Task: estimate the HSE06 on r2SCAN geometries result for an O atom (bonded to 4 In; 2.87 Å from the defect) at an O vacancy (charge 0; the missing O was bonded to 3 In and 1 Ga; nearest metals In at 1.8 Å, Ga at 1.9 Å, In at 2.6 Å, In at 3.4 Å and In at 3.6 Å) in amorphous 2:1:1 indium-gallium-zinc oxide (remark: such values missed their lab check; a learned potential made the glass).
Answer: nuclear quadrupole coupling constant C_Q of ¹⁷O 2.87 MHz

Q: What does r2SCAN+rVV10 give for the reaction RuCpEt(CO)2 → C9H9O2Ru* + H* (by C-H scission; RuCpEt(CO)2 = dicarbonyl(cyclopentadienyl)(ethyl)ruthenium) at a full inhibitor layer of acetylacetone (enol) (bound by Hacac → C5H7O2* + ½ H2; 2.5 per nm²) on bare (0001) face of ruthenium (1.57 nm² surface unit cell) (remark: the inhibitors move aside, over an unknown barrier)?
A: The q_Bader of the reacting C atom at the transition state is -0.16 e and the q_Bader of the reacting H atom at the transition state is -0.06 e.

Q: What does r²SCAN give for an O atom (bonded to 1 Ga and 3 Zn; 2.72 Å from the defect) at an O vacancy holding one H (charge +1; as H on metal; the missing O was bonded to 1 Ga and 3 Zn; nearest metals Ga at 1.8 Å, Zn at 1.9 Å, Zn at 2.9 Å, Zn at 3.1 Å and Ga at 3.3 Å) in amorphous phase of InGaZnO4 (3 K/ps quench) (remark: such values missed their lab check; a learned potential made the glass; includes a lasting rearrangement of the glass)?
A: The nuclear quadrupole coupling constant C_Q of ¹⁷O is 1.76 MHz and the quadrupolar asymmetry parameter η_Q is 0.34.

Task: estimate the optB88-vdW//rev-vdW-DF2 result for the elementary step Hf(NH)I2* → HfI2* + NH* on HfN(100) with mixed Hf/N termination (remark: the same calculation in rev-vdW-DF2 missed its lab check; the program warned about an electronic state).
Answer: activation energy (E_a) relative to the adsorbed reactant state 2.12 eV

Q: What does HSE06 give for amorphous indium zinc oxide (1:2 In:Zn) with one O replaced by N (O site, d(O–Zn) = 1.95, 1.98 Å and d(O–In) = 2.17, 2.28 Å in the defect-free cell, E_F = E_CBM, chemical potentials from ½N2 and ½O2) (remark: a learned potential made the glass; not checked against measurements, and a related check on crystals missed; a single hole may be bound too weakly; one site in one model)?
A: The energy of formation for charge state 0 is 4.77 eV.

Task: estimate the PBE0-D3(BJ) on r2SCAN+rVV10 geometries result for the reaction In-O + H2O → In-OH + H-O of one molecule with one In-O bond in amorphous-phase In2O3 (for one 2.15 Å In–O linkage taken as typical, its attacked In having 5 bonds to O and its outgoing O bridging 4 In at 96°, 102° and 110° to the linkage) (remark: a learned potential made the glass).
Answer: calculated electronic gap of the cell at k = 0 before the gas molecule enters 2.83 eV

Task: estimate the HSE06 result for an Al_Ta center in B-Ta2O5 (C2/c).
Answer: nearest-neighbour Al–O distance, charge state 0 1.79 Å, displacement of Al from the lattice site in charge state 0 0.19 Å, nearest-neighbour Al–O distance, charge state -1 1.87 Å, displacement of Al from the lattice site in charge state -1 0.19 Å, nearest-neighbour Al–O distance, charge state -2 1.83 Å and displacement of Al from the lattice site in charge state -2 0.10 Å

Q: What does ωB97M-V/SMD//B3LYP-D4 give for Si(OH)3-F(aq) (prior to attack on the bond marked by the dash)?
A: The Wiberg bond index (WBI) for the Si-F bond to the departing group is 0.62, the IAO partial charge of the central Si is 2.03 e, the IAO-derived partial atomic charge on the F being displaced is -0.59 e, the HOMO level is -11.903 eV and the LUMO energy (may be a diffuse state) is 0.567 eV.

Task: estimate the optB88-vdW//rev-vdW-DF2 result for *SiHCl3 → *SiCl3 + *H over Rh(111) (remark: the same calculation in rev-vdW-DF2 missed its lab check; it probably has a faster way to split; no saddle, as the path falls straight to the products).
Answer: maximum energy along the proposed reaction path, relative to the adsorbed reactant 0.12 eV and peak energy of the proposed reaction pathway with respect to the gaseous reactant -0.52 eV

Q: What does r2SCAN+rVV10 give for an isolated slab with 6 metal-atom layers built from bulk ferroelectric Pca21 ZrO2 in the (011) orientation (polar c axis, OH⁻ groups added to the positive face and H⁺ ions to the negative face, 1 of each per 38 Å² surface cell) (remark: not checked against measurements)?
A: The normalised mid-film polar displacement δ/δ_bulk along the bulk displacement direction is 108 %, the magnitude of the cation off-centring relative to the anions, parallel to the surface, at the centre of the film is 0.225 Å and the surface-normal component of the polar displacement at mid-thickness (cations vs. anions, toward the positive face) is 0.218 Å.

Q: What does B2GP-PLYP-D3(BJ)//ωB97X-D3(BJ) give for the gas-phase dissociative ionization e⁻ + SnCpCl3 → SnCl3 + Cp⁺ + 2 e⁻ (remark: not checked against measurements)?
A: The thermodynamic threshold (T = 0 K) is 10.51 eV.

Task: estimate the PBEsol + defect scattering theory result for Cl on the Ir site in IrAl (Pm-3m, No. 221) (remark: not checked against measurements; spin-orbit coupling would change it).
Answer: residual resistivity per atomic percent in the dilute limit 57.3 μΩ cm per at.%